Computed values

Within r²SCAN molecular dynamics, the recoil ejection of F from the surface of OH-terminated a-InGaZnO₄, reconstructed, then dosed with HF at 0.9 nm⁻² (single recoil event of 5.699 eV, F knocked outward at 0° to the surface normal, starting 0.22 Å below the highest atom, 1 F-Ga bond to the substrate, 1.16 nm² supercell at 0 K) (remark: the fragment may still share charge with the slab where its flight was stopped; a learned potential made the glass) is found to have a rise in potential energy 7.27 fs into the simulation of 0.86 eV, a rise in potential energy 15.44 fs into the simulation of 2.01 eV, a rise in potential energy 24.42 fs into the simulation of 2.87 eV, a rise in potential energy 33.42 fs into the simulation of 3.41 eV, a rise in potential energy 45.42 fs into the simulation of 3.73 eV and a rise in potential energy 57.42 fs into the simulation of 3.86 eV.
One impact of a neutral 25 eV Ar atom on HCl-treated α-cristobalite SiO₂(101), 4.9 single silanols and 2.5 added HCl per nm² (incident along the normal, on a line that passes 1.64 Å from O 0.3 Å below the top and 1.97 Å from H at the top, slab at 0 K, depths below the host's highest atom, negative above it) was studied in r²SCAN molecular dynamics (remark: the total energy wasn't well conserved; one trajectory, not a mean), where its rise in potential energy 1.2 fs into the simulation equals -0.01 eV, its rise in potential energy 7.1 fs into the simulation equals 0.01 eV, its rise in potential energy 13 fs into the simulation equals 0.05 eV, its rise in potential energy 18.9 fs into the simulation equals 0.13 eV, its rise in potential energy 24.9 fs into the simulation equals 0.61 eV and its rise in potential energy 30.8 fs into the simulation equals 2.07 eV.
Within r²SCAN molecular dynamics, one impact of a neutral 25 eV Kr atom on initially clean Si(100)-p(2×2) buckled-dimer surface with F at a coverage of 13.5 × 10¹⁴ cm⁻² (θ = 0°, aim point 0.1 Å from the topmost Si atom, impact parameters 1.30 Å to F at 0.8 Å above the top and 1.50 Å to F at 0.6 Å above the top, T = 0 K, depth positive below the host's topmost atom and negative above) (remark: one trajectory, not a mean) is found to have a rise in potential energy 337.8 fs into the simulation of 12.31 eV and a rise in potential energy 547.8 fs into the simulation of 9.63 eV.
One impact of a neutral 15 eV Ar atom on initially bare W(110), after adding 14.2 F per nm² (incident along the normal, aimed at a point 0.1 Å from the middle of the widest gap between the top atoms, on a line that passes 1.92 Å from F 1.6 Å above the top and 1.74 Å from F 1.2 Å above the top, slab at 0 K, depths below the host's highest atom, negative above it) was studied in r²SCAN molecular dynamics (remark: one trajectory, not a mean), where its rise in potential energy 55.1 fs into the simulation equals 6.76 eV, its rise in potential energy 69.2 fs into the simulation equals 5.58 eV, its rise in potential energy 82.9 fs into the simulation equals 6.08 eV, its rise in potential energy 96.1 fs into the simulation equals 5.90 eV, its rise in potential energy 109.1 fs into the simulation equals 5.65 eV and its rise in potential energy 150.1 fs into the simulation equals 5.55 eV.